Simulation summary

monoclinic HfO$_{2}$, Ca-on-Hf substitution (CaHf), charge -1, spin 1/2, about C1 symmetry, nucleus: O with 3 Hf at 2.04 to 2.16 Å, 2.65 Å from the atom with the most spin; r2SCAN on HSE06 geometries (remark: this charge is never the stable one); ¹⁷O quadrupole coupling constant: -1.64 MHz; atomic spin population (Voronoi partitioning): 0.098 electrons